Task: estimate the r²SCAN result for TeSe(010) surface [P2_12_12_1, orthorhombic] (16.4 Å slab) (remark: doubtful).
Answer: near-Fermi-level density of states (DOS, window half-width ≈ 0.2 eV) 0.279 states/eV per atom

Task: estimate the LDA result for Sc2GeTe4 [P-1, triclinic].
Answer: computed direct gap E_g,dir 0.619 eV

Task: estimate the HSE result for Rh2ZnPdBi8 [I4/mmm, tetragonal].
Answer: G_VRH 25.11 GPa, E_Hill 68.11 GPa, highest Γ-point phonon frequency of the simulation cell 131.1 cm⁻¹, ν_VRH 0.356, longitudinal sound velocity v_l (polycrystalline) 3.200 km s⁻¹ and polycrystalline transverse sound velocity 1.512 km s⁻¹

Q: What does GGA-PBEsol give for a neutral Sn-on-Si antisite (3-fold site) in ordered Ge0.5SiSn0.5C [P6_3mc, hexagonal] (supercell of 36 atoms)?
A: The near-Fermi-level density of states (DOS, window half-width ≈ 0.4 eV) is 0.161 states/eV per atom.

Task: estimate the SG4 result for the (10-10) surface of Zr2V3Ru [P63/mmc] (13.6 Å film).
Answer: near-Fermi-level density of states (DOS, window half-width ≈ 0.2 eV) 1.113 states/eV per atom

Task: estimate the r2SCAN+SOC result for Ba8Rh3Ag [R-3m].
Answer: near-Fermi-level density of states (DOS, window half-width ≈ 0.4 eV) 0.615 states/eV per atom

Q: What does GGA-PBEsol give for the (010) surface of Si3CSn2 [Cm] (3.8 Å film)?
A: The electron affinity (EA) is 4.14 eV.

Task: estimate the r2SCAN+rVV10+SOC result for Sb substituting for Te (site 3 of 4) in Cd5ZnS2Te4 [P1] (1 in 8) (remark: doubtful: it includes the strain energy of another functional's geometry).
Answer: energy of substitution 1.58 eV

Q: What does LDA give for a neutral B interstitial in AgCu4Al3 [Pmma, orthorhombic] (supercell size: 32 atoms, reference: pure elements) (remark: doubtful: it includes the strain energy of another functional's geometry)?
A: The defect formation energy is 2.22 eV.

Task: estimate the HSE result for Se-site Te in ordered In0.5Al0.5Se [I4/mcm, tetragonal] (1-in-16 replacement) (remark: doubtful: it includes the strain energy of another functional's geometry).
Answer: energy of substitution 0.77 eV

Q: What does PET-OMat-S (machine-learned potential) give for SrAg2Zn2(100) surface [P4/nmm, tetragonal] (4.5 Å slab)?
A: The surface formation energy is 0.61 J/m^2.

Q: What does SevenNet-0 (machine-learned potential) give for La2MnReIn10 [I4/mmm, tetragonal]?
A: The volume per atom is 24.8 Å³ per atom.

Q: What does r²SCAN give for a (100) film of TiMo2Al2 (about 10 Å thick (on the ordered crystal's own axes))?
A: The near-Fermi-level density of states (DOS, window half-width ≈ 0.2 eV) is 0.636 states/eV per atom.

Q: What does r²SCAN give for a slab model of the (10-11) surface of Ba4Au3 (thickness: approx. 9 Å)?
A: The near-Fermi-level density of states (DOS, window half-width ≈ 0.2 eV) is 0.926 states/eV per atom.

Task: estimate the r²SCAN result for a neutral vacant Sn site in NaCl-type tin arsenide (supercell of 32 atoms).
Answer: near-Fermi-level density of states (DOS, window half-width ≈ 0.4 eV) 0.370 states/eV per atom

Task: estimate the r2SCAN+rVV10 result for the (100) surface of MgSnFeF6 [C2] (5.3 Å film) (remark: doubtful: it includes the strain energy of another functional's geometry).
Answer: surface formation energy 0.47 J/m^2

Q: What does HSE give for alpha-SnS [Pnma]?
A: The computed band-gap energy is 1.19 eV.
In experiments on it, the band gap is 1.06 eV (single crystal, 300 K, indirect, XPS and IPES).

Q: What does mTASK give for Ir3RhIn4 [I4/mmm]?
A: The near-Fermi-level density of states (DOS, window half-width ≈ 0.2 eV) is 0.431 states/eV per atom.

Q: What does r²SCAN give for La2PdCu(010) surface [Amm2, orthorhombic] (7.9 Å slab)?
A: The mean NN distance is 2.834 Å, the film thickness t from the outermost nuclear positions is 5.925 Å and the minimum distance between any two atoms is 2.712 Å.

Q: What does r²SCAN give for SnHg3Se4(110) surface [Pmn2_1, orthorhombic] (11.4 Å slab)?
A: The E_vac − E_VBM is 4.92 eV.

Task: estimate the LDA result for the (001) surface of PdPS [P213] (11.6 Å film) (remark: doubtful: the gap is so narrow that the bands may be crossed or inverted).
Answer: computed direct gap E_g,dir 0.199 eV
In the lab, bulk PdPS (Pbcn) shows a band gap of 1.4 eV (single crystal, 300 to 450 K, thermal gap, twice the activation energy, resistivity vs temperature).

Q: What does HSE give for a neutral vacant Ti site (15-fold site) in Ti3SnN [Cmcm, orthorhombic] (supercell of 30 atoms)?
A: The near-Fermi-level density of states (DOS, window half-width ≈ 0.4 eV) is 0.412 states/eV per atom.

Task: estimate the PET-OMAD-S (machine-learned potential) result for Y5HfN6 [C2/m, monoclinic].
Answer: compression modulus 193 GPa

Q: What does WC give for IrGaGe2(110) surface [Cmcm, orthorhombic] (10.7 Å slab) (remark: doubtful: it includes the strain energy of another functional's geometry)?
A: The surface formation energy is 1.33 J/m^2.

Task: estimate the evGW0@r2SCAN result for N substituting for O (6-fold site) in A-type Y2O3 [P-3m1] (1 in 18).
Answer: computed maximum gap around the Fermi energy 2.759 eV and computed HOMO-LUMO gap 2.183 eV
When undoped Y2O3 (Ia-3) is measured, the band gap is 5.6 eV (approximate).

Task: estimate the HSE result for ordered Cd0.5Zn0.5S(100) surface [P-4m2, tetragonal] (13.8 Å slab).
Answer: computed direct gap E_g,dir 2.741 eV

Q: What does GGA-PBEsol give for a neutral Sb-on-S antisite (site 3 of 4) in a sheet of Sb6S4Se2Te3 (supercell size: 30 atoms, reference: pure elements)?
A: The defect formation energy is 1.18 eV.

Q: What does r²SCAN give for Se-site I (site 1 of 4) in TaMoS2Se2 [P3m1, trigonal] (1-in-12 replacement)?
A: The near-Fermi-level density of states (DOS, window half-width ≈ 0.4 eV) is 0.441 states/eV per atom.

Task: estimate the optB88-vdW result for Zr2Ti4CrN7 [I4/mmm] (remark: not the ground state).
Answer: near-Fermi-level density of states (DOS, window half-width ≈ 0.4 eV) 0.421 states/eV per atom, spin polarization near the Fermi level -2.53 % and highest spin magnetic moment among all atomic sites 2.252 μB

Q: What does TM give for Ta-site Sn (site 2 of 3) in Ta6Mo [I4/mmm, tetragonal] (1-in-30 replacement)?
A: The near-Fermi-level density of states (DOS, window half-width ≈ 0.4 eV) is 1.051 states/eV per atom.

Task: estimate the r²SCAN result for TiGaO3 [R3c, rhombohedral].
Answer: calculated density 5.359 g cm⁻³, mean NN distance 1.946 Å, lattice parameter along the a axis 5.091 Å, c-axis length 13.71 Å, average distance d_avg from Ga to the 6 nearest atoms 2.029 Å and average distance d_avg from Ti to the 6 nearest atoms 2.050 Å

Q: What does PET-OMat-S (machine-learned potential) give for a neutral Pd vacancy in Y7Pd2Se2 [Imm2] (33-atom cell, from the pure elements)?
A: The defect formation energy is 2.50 eV.